Ta3Mo4 (R-3m, #166), (0001) slab, 6.5 Å thick film by EAM (force field) => surface energy 2.68 J/m²